PtCoY₂ (Pmc2₁) by r2SCAN meta-GGA => V/N 21.8 A^3/atom
Au₆MnTi (C2/m) by r2SCAN meta-GGA => C46 8.1 GPa
La3MgPt8 (R3m) by r2SCAN meta-GGA => V/N 19.4 A^3/atom
RhTiHf₂ (P4/mmm) by r2SCAN meta-GGA => CIE 1976 lightness 78, a* (CIELAB colour) 1, b* value 12, C* 12
Ba2CrTe3 (Pnma) by r2SCAN+rVV10 => shortest Cr–Te bond length 2.70 angstrom, shortest Ba–Te bond length 3.42 angstrom
WFe₂Si (P4/mmm) by r2SCAN meta-GGA => DOS at EF 0.25 per eV per atom
Fe3NiPt2 (C2/m) by HSE06 hybrid DFT => calculated bandgap energy 0.00 eV
Mg14CoNi (Amm2) by r2SCAN meta-GGA => saturation magnetic polarisation Js 0.056 T, Fermi-level spin polarization 1 %
SnCs₂AsH (P2₁/m) by r2SCAN+rVV10 => formation enthalpy -0.46 eV atom⁻¹
MoV (Cmmm) by r2SCAN meta-GGA => CIE 1976 lightness 81, a* (CIELAB colour) -2, b* value 4, C* 4
SiPO₅H (C2/c) by r2SCAN meta-GGA => shortest H–O bond length 0.97 angstrom, shortest P–O bond length 1.52 angstrom, shortest Si–O bond length 1.73 angstrom
Ce₃Na₃GeS₈ (R3̄m) by r2SCAN+rVV10 => S 3p orbital occupancy per atom 4.7, occupied S 3p band center relative to the Fermi level -2.52 eV
Ba3Au2Zn2P4 (P-3m1) by HSE06 hybrid DFT => calculated electronic band gap Eg with SOC included 0.00 eV
TlCeC₂O₆ (C2/c) by HSE06 hybrid DFT => calculated bandgap energy 4.45 eV
Zn₄Rh (I4/m) by r2SCAN meta-GGA => average volume of rhodium atoms by Bader partitioning 17.7 Å³, average volume of zinc atoms by Bader partitioning 12.6 Å³
Eu₃K₅Cl₁₂ (P6̄2m) by r2SCAN+rVV10 => formation enthalpy -2.54 eV atom⁻¹